Formula & Space group & System & Method & Result \\
\hline
tetragonal Ag₂NiGeSe₄ & I-4 & non-spin-polarized & HSE06 & density of states within about 0.4 eV of the Fermi energy 0.547 states/eV per atom; energy with respect to the ferromagnetically initialized state 1352 meV per Ni atom \\
orthorhombic Fe₃CoPtNi₇ intermetallic & Pmmm & -0.5% biaxial strain parallel to (001) & HSE06 & density of states within about 0.4 eV of the Fermi energy 0.190 states/eV per atom; near-EF spin polarization -0.73 %; maximum local spin moment 3.526 μ_B; ΔE vs. the undeformed cell 0.404 meV atom⁻¹; average in-plane normal stress (+ tensile, − compressive) -1.274 GPa \\